Computed values

single W adatom on the W/Cu(111) surface alloy with 25% W in the top layer
functional: DFT-PBEsol
remark: the adatom is metastable, as it's lower once it enters or rearranges the surface; the adatom is partly embedded, or the surface buckles under it; the added element's arrangement is assumed
energy change on exchange with a top-layer atom: -2.153 eV

single Ru adatom on Ta(110) with Co in a quarter of its top layer
functional: DFT-PBEsol
remark: the adatom is metastable, as it's lower once it enters or rearranges the surface; it's partly embedded in the top layer; the added element's arrangement is assumed
energy change on exchange with a top-layer atom: -0.234 eV

isolated Al adatom on Al(111) with 0.25 ML of Pb substituted into the surface layer
functional: r²SCAN+rVV10
remark: the adatom is metastable, as it's lower once it enters or rearranges the surface; the added element's arrangement is assumed
energy change on exchange with a top-layer atom: -0.519 eV